{"compound": "HfO2(-111) (monoclinic, hydroxylated, 2.3 terminal OH nm⁻² + 2.3 bridging OH nm⁻²)", "system": "C atom (in C4H12N2Sn; bonded to 3 H and N; one of 4 alike) of the adsorbed product of the step O-H* + O-Sn(NMe2)3* → (O)2Sn(NMe2)2* + HNMe2 (earlier: Sn(NMe2)4 binds at O-H and loses NMe2 as HNMe2), surface coverage 0.76 nm⁻²", "method": "PBEsol ΔSCF on r2SCAN+rVV10 geometries", "remark": "its lab check passed, but had no case like this; the product may have lower forms", "EB(C 1s) (adsorbate-free surface E_vac = 0, calibrated to one experimental line) [eV]": 290.50}